First-principles data

When the reaction GaCl3(g) + H* → GaCl2* + HCl(g) (exchange with a surface group; the two bonds swap partners) at a surface Sn atom next to Ge on Ge(001)-(2×1)-H surface (in-plane supercell area 2.56 nm²) is calculated with transition-state theory on r²SCAN+rVV10 (remark: not checked against measurements), the log10 of the number of barrier crossings per second per free site from the gas at 1 Torr, 300 °C is 0.4, the log10 of the number of barrier crossings per second per free site from the gas at 1 Torr, 400 °C is 0.6, the log10 of the number of barrier crossings per second per free site from the gas at 1 Torr, 500 °C is 0.9, the log10 k (s⁻¹) for barrier crossing from the adsorbed state, 300 °C is 4.2, the log10 k (s⁻¹) for barrier crossing from the adsorbed state, 400 °C is 5.5 and the log10 k (s⁻¹) for barrier crossing from the adsorbed state, 500 °C is 6.5.
We ran transition-state theory on HSE06-D3(BJ)//r²SCAN+rVV10 on the reaction Si2H6(g) → Si2H5* + H* (dissociative adsorption; Si2H5 goes to the P atom and H to the Ge atom) at the two atoms of one dimer (bare Ge and bare P) on clean Ge(001) 2×1 (in-plane supercell area 2.56 nm²) (remark: r2SCAN+rVV10 missed its lab check on barriers; its electronic state is in doubt) and found that its log10 of the number of barrier crossings per second per free site from the gas at 1 Torr, 300 °C is 3.4, its log10 of the number of barrier crossings per second per free site from the gas at 1 Torr, 400 °C is 3.1, its log10 of the number of barrier crossings per second per free site from the gas at 1 Torr, 500 °C is 2.9, its log10 k (s⁻¹) for barrier crossing from the adsorbed state, 300 °C is 8.4, its log10 k (s⁻¹) for barrier crossing from the adsorbed state, 400 °C is 8.9 and its log10 k (s⁻¹) for barrier crossing from the adsorbed state, 500 °C is 9.3.
When the reaction N-SiCl3* + NH2 → N-SiCl2(NH2)* + Cl (ligand's substitution by a radical; following N-H* + SiCl4 → N-SiCl3* + HCl; the grafted Si is bonded to one NH of the surface) on β-Si3N4(0001) with 6.0 NH2 and 6.0 NH per nm² (1.50 nm² cell) is calculated with transition-state theory on r²SCAN+rVV10 (remark: not checked against measurements; the products lie above the transition state), the log10 of the number of barrier crossings per second per free site from the gas at 1 Torr, 100 °C is 0.6, the log10 of the number of barrier crossings per second per free site from the gas at 1 Torr, 200 °C is 0.9, the log10 of the number of barrier crossings per second per free site from the gas at 1 Torr, 300 °C is 1.1, the log10 of the number of barrier crossings per second per free site from the gas at 1 Torr, 400 °C is 1.3, the log10 of the rate constant in s⁻¹ from the start of the path at 100 °C is 6.2 and the log10 of the rate constant in s⁻¹ from the start of the path at 200 °C is 7.3.
We ran transition-state theory on r²SCAN+rVV10 on the reaction O-W(NtBu)2(NMe2)* + H2O → O-W(NtBu)2(OH)* + HNMe2 (co-reactant's ligand exchange; following O-H* + W(NtBu)2(NMe2)2 → O-W(NtBu)2(NMe2)* + HNMe2; the grafted W is bonded to two O of the surface) on hydroxylated monoclinic HfO2(-111), with 2.3 terminal OH and 2.3 bridging OH per nm² (1.31 nm² cell) (remark: this method missed its lab check on barriers; a higher saddle may lie on the way; the barrier may be largely the molecule's release from another site) and found that its log10 of the number of barrier crossings per second per free site from the gas at 1 Torr, 300 °C is -4.1, its log10 of the number of barrier crossings per second per free site from the gas at 1 Torr, 400 °C is -3.0, its log10 k (s⁻¹) for barrier crossing from the adsorbed state, 100 °C is -13.8, its log10 k (s⁻¹) for barrier crossing from the adsorbed state, 200 °C is -7.9, its log10 k (s⁻¹) for barrier crossing from the adsorbed state, 300 °C is -4.0 and its log10 k (s⁻¹) for barrier crossing from the adsorbed state, 400 °C is -1.3.
We ran transition-state theory on HSE06-D3(BJ)//r²SCAN+rVV10 with a ωB97M-V cluster correction on the etch step I2(g) → I (on the site's neighbour I) + I (on the site's neighbour Si), with the surface's Si-Si (the named bond) parted (the first reaction of I2 near the Si-Si chain bond of (*Si)(*SiH)SiI2; once the site has reacted with 1 HI) on slab of Si(110) whose top-layer atoms are each capped with one H (A_cell = 1.25 nm²) (remark: r2SCAN+rVV10 missed its lab check on barriers; a barrierless path may exist; a lower path may exist; another bond may react more easily) and found that its decadic logarithm of the barrier-crossing frequency per vacant site in s⁻¹ from the gas at 1 Torr and 25 °C is -16.6, its decadic logarithm of the barrier-crossing frequency per vacant site in s⁻¹ from the gas at 1 Torr and 250 °C is -8.5, its decadic logarithm of the barrier-crossing frequency per vacant site in s⁻¹ from the gas at 1 Torr and 600 °C is -4.0, its log₁₀ of the surface reaction rate constant k (s⁻¹) from the adsorbed state at 25 °C is -13.9, its log₁₀ of the surface reaction rate constant k (s⁻¹) from the adsorbed state at 250 °C is -2.4 and its log₁₀ of the surface reaction rate constant k (s⁻¹) from the adsorbed state at 600 °C is 3.8.
When the ligand transfer F* + Zn(CH3)2 → CH3* + ZnF(CH3), which hands CH3 to a top Si atom (originally bonded to 3 O and 1 F) on amorphous SiO2 with 4.1 F/nm² (1.45 nm² slab cell) is calculated with transition-state theory on r²SCAN+rVV10 (remark: this method missed its lab check on barriers; one patch of a glass that a learned potential made; the surface is metastable, as it has a lower form), the common logarithm of the reaction frequency per free site in s⁻¹ at 150 °C, gas supplied at 1 Torr is -12.4, the common logarithm of the reaction frequency per free site in s⁻¹ at 250 °C, gas supplied at 1 Torr is -9.8, the common logarithm of the reaction frequency per free site in s⁻¹ at 350 °C, gas supplied at 1 Torr is -8.0, the log10 k (k in s⁻¹) at 150 °C, starting from the adsorbed state is -6.1, the log10 k (k in s⁻¹) at 250 °C, starting from the adsorbed state is -2.7 and the log10 k (k in s⁻¹) at 350 °C, starting from the adsorbed state is -0.4.
When the etch step NF3(g) → F (on 1 Ga) + NF2 (on 1 P) (NF3 breaking its N-F bond) on (110)-oriented GaP with a clean surface (1.25 nm² slab cell) is calculated with transition-state theory on rev-vdW-DF2//r²SCAN+rVV10 (remark: not checked against measurements), the common logarithm of the reaction frequency per free site in s⁻¹ at 25 °C, gas supplied at 1 Torr is 2.5, the common logarithm of the reaction frequency per free site in s⁻¹ at 250 °C, gas supplied at 1 Torr is 2.5, the common logarithm of the reaction frequency per free site in s⁻¹ at 600 °C, gas supplied at 1 Torr is 2.7 and the log10 k (k in s⁻¹) at 25 °C, starting from the adsorbed state is 11.2.
When the reaction Sb(CH3)3(g) → Sb(CH3)2* + CH3* (dissociative adsorption; Sb(CH3)2 goes to the As atom and CH3 to the Ga atom) at a threefold atom at the trench's edge and the dimer atom that it bears (bare Ga and bare As) on clean GaAs(001)-β2(2×4) (in-plane supercell area 2.55 nm²) is calculated with transition-state theory on HSE06-D3(BJ)//r²SCAN+rVV10 (remark: r2SCAN+rVV10 missed its lab check on barriers; a higher saddle may lie on the way; a lower path may exist), the log10 of the number of barrier crossings per second per free site from the gas at 1 Torr, 400 °C is -3.3, the log10 of the number of barrier crossings per second per free site from the gas at 1 Torr, 550 °C is -2.6, the log10 of the number of barrier crossings per second per free site from the gas at 1 Torr, 700 °C is -2.1, the log10 k (s⁻¹) for barrier crossing from the adsorbed state, 400 °C is -2.0, the log10 k (s⁻¹) for barrier crossing from the adsorbed state, 550 °C is 0.6 and the log10 k (s⁻¹) for barrier crossing from the adsorbed state, 700 °C is 2.4.
When the reaction CBr4(g) → CBr3* + Br* (dissociative adsorption; CBr3 goes to the P atom and Br to the In atom) at two bonded surface atoms (bare In and bare P) on InP (111)A (clean, 2x2 reconstruction) (in-plane supercell area 1.80 nm²) is calculated with transition-state theory on r²SCAN+rVV10 (remark: this method missed its lab check on barriers; a spin crossing wasn't calculated), the log10 of the number of barrier crossings per second per free site from the gas at 1 Torr, 400 °C is 3.6, the log10 of the number of barrier crossings per second per free site from the gas at 1 Torr, 550 °C is 3.3, the log10 of the number of barrier crossings per second per free site from the gas at 1 Torr, 700 °C is 3.2, the log10 k (s⁻¹) for barrier crossing from the adsorbed state, 400 °C is 11.1, the log10 k (s⁻¹) for barrier crossing from the adsorbed state, 550 °C is 11.4 and the log10 k (s⁻¹) for barrier crossing from the adsorbed state, 700 °C is 11.7.
We ran transition-state theory on HSE06-D3(BJ)//r²SCAN+rVV10 on the ligand transfer F* + AlCl(CH3)2 → CH3* + AlFCl(CH3), which hands CH3 to the added Zr atom (originally bonded to 6 F) on β-ZrF4(100) with one added ZrF4 unit (1.54 nm² slab cell) (remark: r2SCAN+rVV10 missed its lab check on barriers; a higher saddle may lie on the way; a lower path may exist; a surface atom is also pulled from its site; the products lie above the transition state) and found that its common logarithm of the reaction frequency per free site in s⁻¹ at 350 °C, gas supplied at 1 Torr is 1.0, its log10 k (k in s⁻¹) at 150 °C, starting from the adsorbed state is -2.1, its log10 k (k in s⁻¹) at 250 °C, starting from the adsorbed state is 0.4 and its log10 k (k in s⁻¹) at 350 °C, starting from the adsorbed state is 2.1.
We ran transition-state theory on HSE06-D3(BJ)//r²SCAN+rVV10 on the reaction H2S(g) → SH* + H* (dissociative adsorption; SH goes to the Ga atom and H to the Sb atom) at two bonded surface atoms (bare Ga and bare Sb) on clean GaSb(110) (1.58 nm² cell) (remark: r2SCAN+rVV10 missed its lab check on barriers) and found that its log10 of the number of barrier crossings per second per free site from the gas at 1 Torr, 400 °C is 0.5, its log10 of the number of barrier crossings per second per free site from the gas at 1 Torr, 550 °C is 0.9, its log10 of the number of barrier crossings per second per free site from the gas at 1 Torr, 700 °C is 1.2, its log10 k (s⁻¹) for barrier crossing from the adsorbed state, 400 °C is 4.9, its log10 k (s⁻¹) for barrier crossing from the adsorbed state, 550 °C is 6.4 and its log10 k (s⁻¹) for barrier crossing from the adsorbed state, 700 °C is 7.4.
We ran transition-state theory on ωB97M-V//r²SCAN+rVV10 with a CCSD(T) cluster correction on the reaction H(g) + SiH2Cl* → SiH2* + HCl(g) (abstraction by a radical) at a surface C atom on diamond (110) (H-terminated apart from the reacting site) (H on an adjacent C, 1.07 nm² surface cell) (remark: r2SCAN+rVV10 missed its lab check on barriers) and found that its log10 of the number of barrier crossings per second per free site from the gas at 1 Torr, 700 °C is 2.1, its log10 of the number of barrier crossings per second per free site from the gas at 1 Torr, 900 °C is 2.7 and its log10 of the number of barrier crossings per second per free site from the gas at 1 Torr, 1100 °C is 3.1.
We ran transition-state theory on rev-vdW-DF2//r²SCAN+rVV10 on the etch step NF3(g) → F (on 2 Zn) + NF2 (on 1 O) (NF3 breaking its N-F bond) on InGaZnO4 (amorphous, clean surface) (A_cell = 1.16 nm²) (remark: not checked against measurements; one patch of a glass that a learned potential made) and found that its decadic logarithm of the barrier-crossing frequency per vacant site in s⁻¹ from the gas at 1 Torr and 25 °C is 3.6, its decadic logarithm of the barrier-crossing frequency per vacant site in s⁻¹ from the gas at 1 Torr and 250 °C is 2.8, its decadic logarithm of the barrier-crossing frequency per vacant site in s⁻¹ from the gas at 1 Torr and 600 °C is 2.6, its log₁₀ of the surface reaction rate constant k (s⁻¹) from the adsorbed state at 25 °C is 9.9, its log₁₀ of the surface reaction rate constant k (s⁻¹) from the adsorbed state at 250 °C is 11.0 and its log₁₀ of the surface reaction rate constant k (s⁻¹) from the adsorbed state at 600 °C is 11.6.
When the reaction H2S(g) → SH* + H* (dissociative adsorption; SH goes to the Al atom and H to the Sb atom) at two bonded surface atoms (bare Al and bare Sb) on clean (110) surface of AlSb (in-plane supercell area 1.61 nm²) is calculated with transition-state theory on HSE06-D3(BJ)//r²SCAN+rVV10 (remark: r2SCAN+rVV10 missed its lab check on barriers), the log10 of the number of barrier crossings per second per free site from the gas at 1 Torr, 400 °C is 3.5, the log10 of the number of barrier crossings per second per free site from the gas at 1 Torr, 550 °C is 3.3, the log10 of the number of barrier crossings per second per free site from the gas at 1 Torr, 700 °C is 3.3, the log10 k (s⁻¹) for barrier crossing from the adsorbed state, 400 °C is 6.4, the log10 k (s⁻¹) for barrier crossing from the adsorbed state, 550 °C is 7.7 and the log10 k (s⁻¹) for barrier crossing from the adsorbed state, 700 °C is 8.5.
We ran transition-state theory on RPBE//r²SCAN+rVV10 on the etch step HCl(g) → Cl (on 1 Ga) + H (on 1 O) (HCl splitting its H-Cl bond, starting over Ga and O) on fluorinated β-Ga2O3(010) (2.9 nm⁻² terminal F, 8.7 nm⁻² bridging F) (A_cell = 1.37 nm²) (remark: not checked against measurements; the surface is metastable, as it has a lower form) and found that its decadic logarithm of the barrier-crossing frequency per vacant site in s⁻¹ from the gas at 1 Torr and 25 °C is -6.2, its decadic logarithm of the barrier-crossing frequency per vacant site in s⁻¹ from the gas at 1 Torr and 250 °C is -2.6 and its decadic logarithm of the barrier-crossing frequency per vacant site in s⁻¹ from the gas at 1 Torr and 600 °C is -0.5.
We ran transition-state theory on r²SCAN+rVV10 on the reaction Sb(CH3)3(g) → Sb(CH3)2* + CH3* (dissociative adsorption; Sb(CH3)2 goes to the As atom and CH3 to the In atom) at two bonded surface atoms (bare In and bare As) on clean (110) surface of InAs (in-plane supercell area 1.57 nm²) (remark: this method missed its lab check on barriers; a higher saddle may lie on the way) and found that its log10 of the number of barrier crossings per second per free site from the gas at 1 Torr, 400 °C is -6.8, its log10 of the number of barrier crossings per second per free site from the gas at 1 Torr, 550 °C is -5.4, its log10 of the number of barrier crossings per second per free site from the gas at 1 Torr, 700 °C is -4.3, its log10 k (s⁻¹) for barrier crossing from the adsorbed state, 400 °C is -1.7, its log10 k (s⁻¹) for barrier crossing from the adsorbed state, 550 °C is 0.9 and its log10 k (s⁻¹) for barrier crossing from the adsorbed state, 700 °C is 2.7.